Simulation summary

Within PBEsol+D3, CdPbF6 in R-3 (on the lattice of MgPbF6) (remark: without LO-TO splitting) is found to have a highest phonon wavenumber at q = 0 (without LO–TO splitting) of 527 cm^-1. Within hybrid DFT (HSE06), Cd₃S₂Se₄Zn₃ in P3m1 (+1.6% uniaxial strain along [1-100]) (remark: without LO-TO splitting) is found to have a highest phonon wavenumber at q = 0 (without LO–TO splitting) of 318 cm^-1. ordered Sn₀.₄Ge₀.₂Si₀.₄ in R-3m (-0.8% biaxial strain in the (0001) plane) was studied in DFT (r2SCAN) (remark: without LO-TO splitting), where its highest phonon wavenumber at q = 0 (without LO–TO splitting) equals 404 cm^-1. Al₆Si₅ in R-3c was studied in DFT (r2SCAN) (remark: without LO-TO splitting), where its highest phonon wavenumber at q = 0 (without LO–TO splitting) equals 427 cm^-1. Within HSEsol, Co₄MgY in F-43m (remark: doubtful: the run may have ended in a false, metastable or unconverged electronic or spin state; without LO-TO splitting) is found to have a highest phonon wavenumber at q = 0 (without LO–TO splitting) of 281 cm^-1. Within DFT (r2SCAN), As₂Ga₇P₃Sb₂ in R3m (remark: without LO-TO splitting) is found to have a highest phonon wavenumber at q = 0 (without LO–TO splitting) of 366 cm^-1. Within DFT-PBEsol, ordered Na₀.₅Li₁.₅O in P-4m2 (remark: without LO-TO splitting) is found to have a highest phonon wavenumber at q = 0 (without LO–TO splitting) of 610 cm^-1. C₂HgN₂Se₂ in P2₁/c was studied in PET-MAD-S 1.6+D3(BJ) (machine-learned potential) (remark: without LO-TO splitting), where its highest phonon wavenumber at q = 0 (without LO–TO splitting) equals 2154 cm^-1. Pt3TeSSe4 in P3m1 was studied in r2SCAN+D3(BJ) (remark: without LO-TO splitting), where its highest phonon wavenumber at q = 0 (without LO–TO splitting) equals 297 cm^-1. Within PET-MAD-S 1.6 (machine-learned potential), BaCuIn in P-6m2 (remark: without LO-TO splitting) is found to have a highest phonon wavenumber at q = 0 (without LO–TO splitting) of 149 cm^-1. AgCuIn in I4mm was studied in DFT (r2SCAN) (remark: without LO-TO splitting), where its highest phonon wavenumber at q = 0 (without LO–TO splitting) equals 152 cm^-1. YN in P63/mmc (+1.5% shear strain between [1-100] and [11-20]) was studied in DFT-PBEsol (remark: without LO-TO splitting), where its highest phonon wavenumber at q = 0 (without LO–TO splitting) equals 438 cm^-1. Cu₄GeMg₂S₈Si in Pm was studied in DFT-PBEsol (remark: without LO-TO splitting), where its highest phonon wavenumber at q = 0 (without LO–TO splitting) equals 499 cm^-1. Within HSE06+D3, ordered BCl₁.₅I₁.₅ in Pm (remark: without LO-TO splitting) is found to have a highest phonon wavenumber at q = 0 (without LO–TO splitting) of 946 cm^-1. Within HISS, Sr2AgO4 in I4/mmm (remark: without LO-TO splitting) is found to have a highest phonon wavenumber at q = 0 (without LO–TO splitting) of 668 cm^-1. Co4PtAl5 in P4/mmm was studied in MACE-MPA-0 (machine-learned potential) (remark: without LO-TO splitting), where its highest phonon wavenumber at q = 0 (without LO–TO splitting) equals 362 cm^-1. Within DFT (r2SCAN), BiLa₂Sb in P4/mmm (remark: without LO-TO splitting) is found to have a highest phonon wavenumber at q = 0 (without LO–TO splitting) of 122 cm^-1. AgCuHfNi in Pmmm was studied in DFT-PBEsol (remark: without LO-TO splitting), where its highest phonon wavenumber at q = 0 (without LO–TO splitting) equals 215 cm^-1. NiCu2 in I4/mmm (-2.4% uniaxial strain along [110]) was studied in DFT (r2SCAN) (remark: without LO-TO splitting), where its highest phonon wavenumber at q = 0 (without LO–TO splitting) equals 258 cm^-1. Within DFT-PBEsol, Au₈Sc₂TiZr in I4/mmm (remark: without LO-TO splitting) is found to have a highest phonon wavenumber at q = 0 (without LO–TO splitting) of 247 cm^-1. NiPdAg4 in Pmmm (on the lattice of PtPdAg4) was studied in DFT-PBEsol (remark: without LO-TO splitting), where its highest phonon wavenumber at q = 0 (without LO–TO splitting) equals 179 cm^-1. MgNb₂Ni₃ in P4/mmm (-0.8% biaxial strain in the (001) plane) was studied in HSEsol (remark: without LO-TO splitting), where its highest phonon wavenumber at q = 0 (without LO–TO splitting) equals 296 cm^-1. Within DFT (r2SCAN), NiP₃Si₂ in Imm2 (remark: without LO-TO splitting) is found to have a highest phonon wavenumber at q = 0 (without LO–TO splitting) of 518 cm^-1. V7Re in I4/mmm was studied in DFT-PBEsol (remark: without LO-TO splitting), where its highest phonon wavenumber at q = 0 (without LO–TO splitting) equals 298 cm^-1. Within DFT (r2SCAN), ordered WSi₀.₇₅Ge₁.₂₅ in Imm2 (at 5 GPa) (remark: without LO-TO splitting) is found to have a highest phonon wavenumber at q = 0 (without LO–TO splitting) of 380 cm^-1. Within DFT-PBEsol, GaN₄Sc₂Y in C2/m (remark: without LO-TO splitting) is found to have a highest phonon wavenumber at q = 0 (without LO–TO splitting) of 629 cm^-1. Within BEEF-vdW, ordered HfSe₀.₅S₀.₅ in Imma (remark: without LO-TO splitting) is found to have a highest phonon wavenumber at q = 0 (without LO–TO splitting) of 298 cm^-1. Hg₂MgS₅Zn₂ in R3m was studied in DFT-PBEsol (remark: without LO-TO splitting), where its highest phonon wavenumber at q = 0 (without LO–TO splitting) equals 375 cm^-1. Within r2SCAN+D3(BJ), Br₅H₂In in P1 (remark: without LO-TO splitting) is found to have a highest phonon wavenumber at q = 0 (without LO–TO splitting) of 2385 cm^-1. Within DFT (r2SCAN), MnFe2Ni3 in P4/mmm (remark: without LO-TO splitting) is found to have a highest phonon wavenumber at q = 0 (without LO–TO splitting) of 266 cm^-1. Ba6NaCd2In3 in Immm (+1% biaxial strain in the (010) plane) was studied in DFT-PBEsol (remark: without LO-TO splitting), where its highest phonon wavenumber at q = 0 (without LO–TO splitting) equals 129 cm^-1. Within DFT (r2SCAN), ordered MgS₀.₂₅Se₀.₇₅ in Pm-3m (remark: without LO-TO splitting) is found to have a highest phonon wavenumber at q = 0 (without LO–TO splitting) of 238 cm^-1.